First-principles data

free-standing HfO₂ slab (parent phase: polar orthorhombic Pca21, orientation: (111), cation layers: 2), polar axis ∥ c, surface O-to-F exchange (2 F per O) at a coverage of 4 exchanged O per 45 Å² on each face by r2SCAN+rVV10 (remark: not checked against measurements; it may have no barrier to the lower form; only metastable) → mean Bader charge of the cations in cation layer 1 from the face the polarization points toward 2.72 e, mean Bader charge of the cations in cation layer 2 from the face the polarization points toward 2.74 e